compound & space group & method & energy of formation [eV/atom] \\
\hline
Al$_5$B$_2$P$_5$As$_2$ & #44 & MACE-MPA-0 (machine-learned potential) & -0.31 \\